Calculated properties

Sc3S4 [I-43d] / r2SCAN / D$_{calc}$ 3.49 g/cm3 / formation energy ΔE$_{cp}$ relative to the most competing phases 209 meV/atom / atomisation energy per atom 5.42 eV/atom / Fermi-level density of states 0.69 per eV per atom